1. monoclinic BaNi2S4(001) slab (No. 11), top layer Ba (out of BaS), then S (out of BaS) and S, from the bulk band edges: HSE06 ionization energy 3.66 eV